Crystal	Space group	Theory	E<sub>form</sub> [eV per atom]
Zr6Ti4CuAg	I4/mmm	HSE06	0.03